Simulation summary

Zn-Ge co-doped wurtzite AlN with 12.5% Zn and 12.5% Ge on the cation sites, fully relaxed, single Al36Zn6Ge6N48 SQS | r2SCAN+rVV10 | static permittivity perpendicular to c (at fixed strain) 8.50 | static permittivity along c (at fixed strain) 9.76
w-Al0.75Sc0.25N:(Hf,C) with Hf substituting 8.33% of cations and C substituting 8.33% of anions, fully relaxed, single Al32Sc12Hf4C4N44 SQS | LDA | static permittivity perpendicular to c (at fixed strain) 10.32 | static permittivity along c (at fixed strain) 16.52
wurtzite-type Al0.83Sc0.17N with indium substituted on 12.5% of the cation sites, fully relaxed, single Al34Sc8In6N48 SQS | r2SCAN+rVV10 | static permittivity perpendicular to c (at fixed strain) 9.07 | static permittivity along c (at fixed strain) 11.23
GaN (wurtzite), Sc content 16.7% of all cation sites, Sc in alternate (0001) layers only, fully relaxed Ga40Sc8N48 supercell | r2SCAN (remark: not checked against measurements) | static permittivity perpendicular to c (at fixed strain) 10.29 | static permittivity along c (at fixed strain) 11.51
Hf-doped wurtzite AlN with Hf on 6.25% of cation sites and charge-compensating vacancies on 2.08% of cation sites, fully relaxed, single Al44Hf3N48 SQS | PBEsol | static permittivity perpendicular to c (at fixed strain) 8.79 | static permittivity along c (at fixed strain) 10.75
Zn-Sn co-doped wurtzite AlN with 12.5% Zn and 12.5% Sn on the cation sites, fully relaxed, single Al36Zn6Sn6N48 SQS | HSE06 | static permittivity perpendicular to c (at fixed strain) 8.74 | static permittivity along c (at fixed strain) 10.38
Sr-Ti co-doped wurtzite AlN with 8.33% Sr and 8.33% Ti on the cation sites, fully relaxed, single Al40Sr4Ti4N48 SQS | PBEsol | static permittivity perpendicular to c (at fixed strain) 10.04 | static permittivity along c (at fixed strain) 12.88
wurtzite-type AlN with scandium substituted on 27.1% of the cation sites, (0001) thin film under -1% biaxial strain, one quasirandom Al35Sc13N48 supercell | r2SCAN+rVV10 (remark: not checked against measurements) | static permittivity perpendicular to c (at fixed strain) 9.02 | static permittivity along c (at fixed strain) 11.49
wurtzite Al0.67Sc0.33N with Mg on 2.08% of the cation sites and Ti on 2.08% of the cation sites, stress-free, one quasi-random Al30Sc16TiMgN48 cell | PBEsol | static permittivity perpendicular to c (at fixed strain) 10.15 | static permittivity along c (at fixed strain) 14.52
wurtzite-structure GaN alloyed with Sc at 41.7% cation-site occupancy, Sc atoms filling entire columns along c, fully relaxed Ga28Sc20N48 supercell | r2SCAN (remark: not checked against measurements) | static permittivity perpendicular to c (at fixed strain) 10.98 | static permittivity along c (at fixed strain) 13.52
wurtzite-type AlN with yttrium substituted on 16.7% of the cation sites, (0001) thin film under +1% biaxial strain, one quasirandom Al40Y8N48 supercell | PBEsol (remark: not checked against measurements) | static permittivity perpendicular to c (at fixed strain) 9.82 | static permittivity along c (at fixed strain) 12.50
charge-compensated wurtzite Al0.75Sc0.25N with 4.17% of the cation sites and 4.17% of the N sites vacant, fully relaxed, single Al34Sc12N46 SQS | PBEsol | static permittivity perpendicular to c (at fixed strain) 9.72 | static permittivity along c (at fixed strain) 15.47
Hf-doped wurtzite Zn0.67Mg0.33O with Hf on 4.17% of cation sites and charge-compensating vacancies on 4.17% of cation sites, fully relaxed, single Zn28Mg16Hf2O48 SQS | PBEsol (remark: not checked against measurements) | static permittivity perpendicular to c (at fixed strain) 7.86 | static permittivity along c (at fixed strain) 12.24
wurtzite-type GaN with ytterbium substituted on 4.17% of the cation sites, fully relaxed, single Ga46Yb2N48 SQS | r2SCAN+rVV10 (remark: not checked against measurements) | static permittivity perpendicular to c (at fixed strain) 9.72 | static permittivity along c (at fixed strain) 10.81
wurtzite Al0.67Sc0.33N:Be (12.5% of cation sites) with compensating N vacancies (4.17% of N sites), fully relaxed, single Al26Sc16Be6N46 SQS | PBEsol | static permittivity perpendicular to c (at fixed strain) 10.41 | static permittivity along c (at fixed strain) 16.61
Ca-Zr co-doped wurtzite AlN with 16.7% Ca and 16.7% Zr on the cation sites, (0001) thin film under -3% biaxial strain, one quasirandom Al32Ca8Zr8N48 supercell | r2SCAN (remark: not checked against measurements) | static permittivity perpendicular to c (at fixed strain) 10.22 | static permittivity along c (at fixed strain) 12.05